Task: estimate the ωB97X-D3(BJ) result for gaseous WF2Cl (name: chlorodifluorotungsten).
Answer: distance from the tungsten centre to a ligand fluorine atom 1.869 Å, W–Cl separation 2.259 Å, θ_min(Cl–W–F) 120 °, largest ∠Cl–W–F 121 ° and θ(F–W–F) 119 °

Task: estimate the ωB97X-D3(BJ) result for the product complex of the gas-phase ligand exchange WF6 + Al(C2H5)3 → W(C2H5)F5 + Al(C2H5)2F (singlet).
Answer: scissile W–F bond distance 2.13 Å, Mayer bond order (MBO) of the W–F bond cleaved during the reaction 0.45, scissile Al–C bond distance 3.53 Å, Mayer bond order (MBO) of the Al–C bond cleaved during the reaction 0.00, W-C bond distance (bond that forms during the reaction) 2.12 Å and Mayer bond index of the W-C bond that the reaction creates 1.12

Q: What does ωB97X-D3(BJ) give for gaseous WF6(NMe3) (name: hexafluoro(trimethylamine)tungsten)?
A: The distance from the tungsten centre to a ligand fluorine atom is 1.866 Å, the W–N separation is 2.420 Å, the smallest angle between two W–F bonds at the same W atom is 76 °, the largest angle subtended at W by two F atoms is 150 °, the θ_min(F–W–N) is 73 ° and the largest ∠F–W–N is 148 °.

Q: What does PBE0-D3(BJ) give for gaseous WF5(OSiMe3)?
A: The W-F bond length (central atom to ligand) is 1.848 Å, the W-O bond length (central atom to ligand) is 1.807 Å, the central W atomic charge from intrinsic atomic orbitals is 2.39 e and the QTAIM charge on the central W is 3.51 e.